half-Heusler BiMgLi by r2SCAN meta-GGA -> bulk modulus 35 GPa
RbSb in P212121 by r2SCAN+rVV10 -> bulk modulus 15 GPa
LaRuPH in P4/nmm by r2SCAN meta-GGA -> bulk modulus 106 GPa
Pb3Cs2S4 in C2/c by r2SCAN+rVV10 -> bulk modulus 18 GPa
Ga4LuYb in Pmma by r2SCAN meta-GGA -> bulk modulus 62 GPa
Ni5Cu4Be3 in P4/mmm by r2SCAN meta-GGA -> bulk modulus 190 GPa
AuCuGd2Ge2 in Cm by r2SCAN meta-GGA -> bulk modulus 91 GPa
GaCu2Se2Br in I-4m2 by r2SCAN+rVV10 -> bulk modulus 64 GPa
InAu2La2 in P4/mbm by r2SCAN meta-GGA -> bulk modulus 73 GPa
SrLi2O2 in P-3m1 by r2SCAN meta-GGA -> bulk modulus 84 GPa
ReHf in Pm-3m by r2SCAN meta-GGA -> bulk modulus 218 GPa
Co3Si in P63/mmc by GGA-PBE -> bulk modulus 247 GPa
BeScP in P63/mmc by r2SCAN meta-GGA -> bulk modulus 121 GPa
AuLa2Rb3O4 in R-3m by r2SCAN meta-GGA -> bulk modulus 57 GPa
Ba5O9H2 in P1 by r2SCAN meta-GGA -> bulk modulus 65 GPa
PdBa2O3 in Immm by r2SCAN+rVV10 -> bulk modulus 101 GPa
PbPt5Re4 in Cmmm by GGA-PBE -> bulk modulus 217 GPa
Be4KP3 in P4/mmm by r2SCAN+rVV10 -> bulk modulus 58 GPa
Li2GeN2 in P21/c by r2SCAN+rVV10 -> bulk modulus 92 GPa
Ga5CoGd in P4/mmm by r2SCAN meta-GGA -> bulk modulus 95 GPa
Ag17Te2 in P-1 by r2SCAN+rVV10 -> bulk modulus 83 GPa
AgCuYb2Sb2 in P3m1, no spin by r2SCAN meta-GGA -> bulk modulus 64 GPa
Be2Ni3Gd in P6/mmm by r2SCAN meta-GGA -> bulk modulus 142 GPa
MgAuIn in P-62m by GGA-PBE -> bulk modulus 65 GPa